Calculated properties

At the r2SCAN+rVV10 level, TlIn7P8 [R3m] shows a mass per unit volume of 5.03 g/cm³, an energy above the lowest-energy combination of other phases of 208 meV/atom, a cohesive energy of 3.18 eV per atom and a Fermi-level density of states of 0.23 per eV per atom.